A surface Ti atom (bonded to 8 Si, and to Br of the adsorbate; 0.1 Å above the adsorbate-free surface's top heavy atom; one of 2 alike) beside intact adsorbed TiBr4 on clean C54-TiSi₂(001) slab (areal coverage of 0.64 per square nanometer) was studied in r²SCAN ΔSCF on r²SCAN+rVV10 geometries (remark: its lab check passed, but had no case like this; the thin slab distorts; the surface is metastable, as it has a lower form; partly dissociated, with a bond stretched by over 18%), where its core-level Ti 2p3/2 binding-energy shift (relative to the substrate's own line) equals 0.72 eV, its initial-state part of the Ti 2p3/2 shift (relative to the substrate's own line) equals 1.04 eV and its final-state (screening) part of the Ti 2p3/2 shift (relative to the substrate's own line) equals -0.32 eV.
A surface Ti atom (bonded to 5 O, and to F of the adsorbate; 2.2 Å below the adsorbate-free surface's top heavy atom) beside reacted F2 (split into 2 × F (on Ti)) on chlorinated rutile TiO2(110), with 2.6 terminal Cl and 2.6 bridging Cl per nm² (areal coverage of 0.87 per square nanometer) was studied in PBEsol ΔSCF on r²SCAN+rVV10 geometries (remark: its lab check passed, but had no case like this; the substrate's Ti line converged slowly; other products may be lower; less sure, as electrons probably drifted into a level that the hole pulls down; less sure for a transition metal in a compound), where its core-level Ti 2p3/2 binding-energy shift (relative to the substrate's own line) equals 0.45 eV.
Within RPBE ΔSCF on r²SCAN+rVV10 geometries, a surface Ti atom (bonded to 5 N, and to C of the adsorbate; 0.1 Å above the adsorbate-free surface's top heavy atom) beside the adsorbed product of the step GaMe3 → GaMe2* + Me* on clean TiN(100) surface (areal coverage of 0.86 per square nanometer) (remark: its lab check passed, but had no case like this; the program warned about the relaxation's electronic state; the product may have lower forms) is found to have a core-level Ti 2p3/2 binding-energy shift (relative to the substrate's own line) of 0.30 eV.